Calculated properties

Crystal	Symmetry	Case	Functional	Result
Ga₂BiSb₂	No. 156	gap: HSE06, wavelength: 365, period: 100, width: 30, height: 150	Meep, on r2SCAN	ER of the wire-grid polarizer (WGP) at 365 nm 40.8 dB; WGP transmittance at 365 nm 63 %
Sc₂RuAl(110) slab	No. 225	-	r2SCAN meta-GGA	work function Φ 3.80 eV
Mg₂SnO₄ (magnesium orthostannate)	No. 65	(201)-oriented surface	r2SCAN meta-GGA	γ_surf 0.90 J/m2
phenakite-type Be₂GeO₄	-	-	r2SCAN meta-GGA	direction-averaged CLTE at 300 K (full QHA with r2SCAN) 3.1 ppm/°C; fraction of the positive contribution to thermal expansion canceled by modes with negative Grüneisen parameters at 300 K (r2SCAN) 7 %; lowest linear thermal expansion coefficient in any direction at 300 K (r2SCAN) 2.6 ppm/°C; largest principal value of the r²SCAN thermal expansion tensor at 300 K 3.8 ppm/°C